Task: estimate the r²SCAN+rVV10 result for Ag4MnSO3 (P-3m1).
Answer: density 6.05 g/cm³, energy above competing phases 347 meV/atom, cohesive energy 3.70 eV/atom and states at Fermi level 0.16 per eV per atom

Q: What does DFT (r2SCAN) give for Sc₂MoO₆ (P2₁/c)?
A: The density is 4.41 g/cm³, the energy above competing phases is 34 meV/atom and the cohesive energy is 6.49 eV/atom.

Q: What does DFT (r2SCAN) give for Th2Fe2In (P-6m2)?
A: The formation energy is 0.01 eV/atom.

Task: estimate the r²SCAN+U result for NiHfO₃ (R3c).
Answer: volume 11.2 Å³/atom